Calculated properties

## tetragonal RhCo₃Al₄ (space group No. 123)
SOGGA11 results
average DOS within approximately ±0.4 eV of the Fermi level: 0.464 states/eV per atom

## Ga4AlPSb4 (space group R3m)
N12 results
average DOS within approximately ±0.4 eV of the Fermi level: 0.051 states/eV per atom

## Ga6N5Sb (space group Pm), neutral N vacancy (site 3 of 5), 24-atom cell
DFT-r2SCAN results
average DOS within approximately ±0.4 eV of the Fermi level: 0.145 states/eV per atom

## Mg2Pd3Sn3 (space group P63/mcm), Pb substituting for Mg, 1 in 8
DFT-HSE06 results
average DOS within approximately ±0.4 eV of the Fermi level: 0.292 states/eV per atom

## tetragonal MgTiPd (space group No. 129), Nb_Ti defect, 1 out of 8
DFT-PBEsol results
average DOS within approximately ±0.4 eV of the Fermi level: 0.565 states/eV per atom

## trigonal AgAl₅ (space group No. 156), neutral V_Al defect (site 2 of 10), 48-atom simulation cell
MS1 results
average DOS within approximately ±0.4 eV of the Fermi level: 0.361 states/eV per atom

## Cu2ZnO4 (space group R3m), Au substituting for Zn (6-fold site), 1 in 4
SOGGA results
average DOS within approximately ±0.4 eV of the Fermi level: 0.862 states/eV per atom

## Ta₃AlC₂ MAX phase, Hf_Ta defect (3-fold site), Hf doping level: 16.7%
WC results
average DOS within approximately ±0.4 eV of the Fermi level: 0.298 states/eV per atom

## A15 V₃Au, Lu_Au defect, Lu doping level: 25%
DFT-PBEsol results
average DOS within approximately ±0.4 eV of the Fermi level: 1.284 states/eV per atom

## orthorhombic Ti₃Nb₃C₂ (space group No. 25)
SCAN results
average DOS within approximately ±0.4 eV of the Fermi level: 0.682 states/eV per atom

## hexagonal Zr₂InN (space group No. 194), Si_In defect, 1 out of 8
DFT-HSE06 results
average DOS within approximately ±0.4 eV of the Fermi level: 0.320 states/eV per atom

## Ca9In3N2 (space group P-3m1), neutral N vacancy, 28-atom cell
DFT (LDA) results
average DOS within approximately ±0.4 eV of the Fermi level: 0.846 states/eV per atom

## cubic Sc₄Ru₇Ge₆ (space group No. 229)
DFT-HSE06 results
average DOS within approximately ±0.4 eV of the Fermi level: 0.543 states/eV per atom

## trigonal Ag₅Ge₂O₆ (space group No. 162), neutral V_Ag defect (10-fold site), 39-atom simulation cell
AM05 results
average DOS within approximately ±0.4 eV of the Fermi level: 0.127 states/eV per atom

## Ti5Si2Bi (space group Fmmm), Al substituting for Si, 1 in 8
DFT-PBEsol results
average DOS within approximately ±0.4 eV of the Fermi level: 1.052 states/eV per atom

## cubic IrCu₇ (space group No. 225)
DFT-PBEsol results
average DOS within approximately ±0.4 eV of the Fermi level: 0.514 states/eV per atom

## MoAl5 (space group P6322)
DFT (LDA) results
average DOS within approximately ±0.4 eV of the Fermi level: 0.198 states/eV per atom

## HfZrTa2Te8 (space group P-3m1), S substituting for Te (site 1 of 4), 1 in 24
HISS results
average DOS within approximately ±0.4 eV of the Fermi level: 0.349 states/eV per atom

## orthorhombic Ti₄N (space group No. 65), neutral V_Ti defect (15-fold site), 30-atom simulation cell
AM05 results
average DOS within approximately ±0.4 eV of the Fermi level: 1.084 states/eV per atom

## orthorhombic TiFePd₄ (space group No. 65), neutral V_Pd defect (site 1 of 2), 36-atom simulation cell
DFT-PBEsol results
average DOS within approximately ±0.4 eV of the Fermi level: 0.782 states/eV per atom
spin polarisation near the Fermi level: -43.88 %
net magnetic moment of the simulation cell (spin only): 15.21 μ_B
maximum spin magnetic moment on a single atom: 2.668 μ_B

## hexagonal Ta₄GaAlC₂ (space group No. 187)
DFT-HSE06 results
average DOS within approximately ±0.4 eV of the Fermi level: 0.270 states/eV per atom

## tetragonal Hf₂TiCrN₄ (space group No. 119), Fe_Cr defect, 1 out of 4
DFT-PBEsol results
average DOS within approximately ±0.4 eV of the Fermi level: 0.430 states/eV per atom
spin polarisation near the Fermi level: 5.33 %
maximum spin magnetic moment on a single atom: 2.847 μ_B

## tetragonal Y₂Pd₃RhGe₄ (space group No. 115), neutral V_Pd defect (4-fold site), 40-atom simulation cell
r2SCAN+D3(BJ)-ATM results
average DOS within approximately ±0.4 eV of the Fermi level: 0.472 states/eV per atom

## trigonal YNi₃AuB (space group No. 162)
DFT-PBEsol results
average DOS within approximately ±0.4 eV of the Fermi level: 0.452 states/eV per atom